With PBE, we obtain for wolframite-type MnMoO₄ (remark: not the ground state) a shortest distance between two atoms of 1.807 Å.

In the lab, In (I4/mmm) shows a mean surface energy of 0.674 J/m² (high temperature, near melting point). With CHGNet 0.3.0 (machine-learned potential), we obtain for the (001) surface of In (I4/mmm) (9.1 Å film) a surface energy of 0.11 J/m².

With PBEsol, we obtain for C substituting for N (C_N) (site 2 of 4) in ordered In₀.₇₅Ga₀.₂₅N (No. 156) (doped with 25% carbon) (remark: doubtful) a net spin moment of the cell of 0.206 μB and a largest spin moment on one atom of 0.058 μB.

With HSE06@PBE, we obtain for an ultrathin sheet of ordered W₀.₅Mo₀.₅O₃ (No. 31) (2-layer stack) a calculated smallest direct gap of 3.774 eV.